{"formula": "Bi₂GaSbTe₆", "sg": "#8", "xc": "rVV10", "energy measured from that of the Pm ordering with an unlike-pair fraction of 30% [meV atom⁻¹]": -2.622}
{"formula": "AsNi₅Pb", "sg": "#123", "xc": "HISS", "calculated E_g [eV]": 0.00}
{"formula": "LiPtPd2", "sg": "P4/mmm", "case": "on the lattice of MgPtPd2", "xc": "DFT (r2SCAN)", "θ_D^el [K]": 266.2}
{"formula": "NbO₈ScTaY", "sg": "#3", "case": "+2% axial strain in the [100] direction", "xc": "DFT-PBEsol", "average volume per atom [A^3/atom]": 11.9}
{"formula": "FeNi₄PdPt₂", "sg": "#115", "xc": "N12", "calculated E_g [eV]": 0.00}
{"formula": "carbon dioxide (CO₂)", "sg": "#15", "case": "at a pressure of 6 GPa", "xc": "revM11", "calculated E_g (direct) [eV]": 14.54}
{"formula": "tungsten carbide (WC)", "sg": "#216", "xc": "DFT (LDA)", "density of states N(E) averaged over approximately E_F ± 0.2 eV [states/eV per atom]": 0.536, "⟨v_F⟩ [10⁵ m/s]": 4.282}
{"formula": "titanium digermanide (TiGe₂)", "sg": "#139", "case": "fixed WGe₂ cell", "xc": "SCAN+rVV10", "density of states N(E) averaged over approximately E_F ± 0.2 eV [states/eV per atom]": 0.792, "⟨v_F⟩ [10⁵ m/s]": 4.761}